Computed values

According to HSE06, CeMgF₆ (R3̄) has a calculated band gap of 5.25 eV. At the PBE level, LuBe₂F₇ (Cmmm) shows a mass density of 2.59 g/cc, a decomposition energy (negative if stable) of 16 meV atom⁻¹ and a cohesive energy (E_coh) of 5.52 eV per atom. At the r2SCAN+rVV10 level, CaNpF₆ (P6̄m2) shows an atomic volume of 12.1 A^3/atom. Experiment gives CaO2 (CaC2 type, I4/mmm) a formation enthalpy of -157.5 kcal/mol, or -2.277 eV/atom (298 K). According to r2SCAN, CaO₂ (Pna2₁) has an E_form of -2.16 eV per atom. According to PBE, LaSc6S8 (R-3) has an atomic volume of 23.0 A^3/atom. At the r2SCAN+U level, Na₂FeO₃ (P3̄m1) shows a total magnetic moment per atom of 0.97 Bohr magnetons per atom. At the PBE level, ThCr2Si2-type SrCo₂Si₂ (I4/mmm) shows an atomic volume of 16.6 A^3/atom. According to r2SCAN, NaAg₄GaO₄ (C222₁) has a mass density of 6.44 g/cc and a cohesive energy (E_coh) of 3.57 eV per atom.